Computed values

[DFT (r2SCAN)] fluorinated monoclinic HfO2(-111) with 18.3 × 10¹⁴ F atoms/cm², one impact of a neutral 25 eV He atom, incident along the normal, aimed at a point 0.1 Å from the highest Hf atom, on a line that passes 0.54 Å from F 1.8 Å above the top and 0.10 Å from Hf at the top, slab at 0 K, at the moment of the greatest force on the projectile (remark: not checked against measurements; one trajectory, not a mean): potential energy (relative to the slab at rest and the projectile far away) = 14.40 eV
[DFT (PBEsol)] Fe3 cluster adsorbed on clean GaN(10-10), lowest form found, unreacted with the surface (remark: the same calculation in r2SCAN+rVV10 missed its lab check; the intact adatom is only metastable; a cluster changed between flat and heaped in this method): binding energy per atom against isolated adatoms (positive if bound) = 1.06 eV, energy to detach one atom as an isolated adatom = 1.44 eV